DFT results

Mo7N8Ti in #156, neutral point defect H_i, supercell of 32 atoms by DFT (PBE) => density of states within about 0.4 eV of the Fermi level 0.442 states/eV per atom
A15 Nb3Pb in #223, neutral point defect H_i, supercell of 32 atoms by r2SCAN meta-GGA => largest shift of a host atom 0.113 Å
MoS2Te2W in #187, neutral point defect Mo_Te, (0001) biaxial strain ε = -1.6% (indexed on the ordered crystal's axes), 24 atoms per cell by rVV10 (remark: doubtful: the moment doesn't fit the electron count, so bands are partly filled on this k-mesh) => net spin moment of the cell 0.624 μB, largest spin moment on one atom 0.147 μB
(001) MgPb surface in #51, thickness t = 5.3 Å by DFT (PBEsol) => mean distance to the nearest neighbour 3.167 Å, distance between the film's outermost nuclei 2.977 Å, shortest distance between two atoms 3.167 Å
SnSi3C4 in P3m1, Sc substituting for Sn, under +1.5% of biaxial strain in the (0001) plane (on the ordered crystal's own axes), 1 in 4 by rSCAN (remark: doubtful: it includes the strain energy of another functional's geometry) => substitution energy -0.87 eV
(010) AsIn4P3 surface in #8, thickness t = 8.4 Å by r2SCAN meta-GGA => ionization potential 5.53 eV
NiSi2Ti in #25, point defect In_Si (site 1 of 2), 1 out of 16 by r2SCAN meta-GGA => density of states within about 0.4 eV of the Fermi level 0.482 states/eV per atom
CGe4Si3 in #6 by DFT (PBEsol) => density of states within about 0.4 eV of the Fermi level 0.169 states/eV per atom
(11-20) AuInPdSn surface in #156, thickness t = 6.3 Å by r2SCAN meta-GGA => density of states within about 0.2 eV of the Fermi level 0.485 states/eV per atom
(11-20) 3R-CuInO2 surface, thickness t = 8.4 Å by HSE06+D3(BJ) => computed smallest direct gap 1.337 eV
(11-20) AgCo surface in #187, thickness t = 5.3 Å by WC (remark: doubtful: it includes the strain energy of another functional's geometry) => surface energy 1.50 J/m²
(010) BiGaZr2 surface in #38, thickness t = 3.9 Å by DFT (PBEsol) => surface energy 1.55 J/m²
(010) NbO5Ta surface in #11, thickness t = 7.7 Å by DFT (PBEsol) => ionization potential 6.52 eV
Hf3N2O3 in #63 by DFT-LDA (remark: doubtful: it includes the strain energy of another functional's geometry) => formation energy -3.13 eV per atom
CrMo3N4 in #164, point defect Co_Cr, 1 out of 4 by DFT (PBEsol) => lattice constant a 2.819 Å, lattice constant c 10.94 Å, mean distance from the doped site to its 6 nearest neighbours 2.092 Å, change in volume per atom 0.449 %
(311) Ni surface, thickness t = 9.4 Å by DFT (PBE) => work function 4.69 eV [measured: Ni (Fm-3m): work function 5.22 eV]
H4MgMnO4, ultrathin sheet by DFT (PBEsol) (remark: not the ground state) => net magnetic moment 0.50 μB per atom
Tl3AsSeS2 in Cm by r2SCAN meta-GGA => mean electron effective mass 0.75 electron masses
CaSi, (001) slab, ≈10 Å thick, Ca → Ba substitution at the outermost Ca sites by DFT (PBEsol) => work function 2.18 eV
GeHfO4 in #88 by HSE06@PBE => computed smallest direct gap 5.940 eV
HfN5Ti4 in #166, point defect Na_Hf, 1 out of 4 by DFT (PBEsol) => density of states within about 0.4 eV of the Fermi level 0.366 states/eV per atom
InGa7Se8 in P1, neutral Ga vacancy (site 2 of 7), 32-atom cell by PBE+D3(BJ) => mean outward shift of the defect site's first shell of neighbours -0.563 Å, largest shift of a host atom 1.115 Å
Al2GaP2As in Imm2, (010) surface, 5.9 Å film by DFT (PBE) => surface energy 0.95 J/m²
FISr, ultrathin sheet by PBE0@PBE => electron affinity 1.33 eV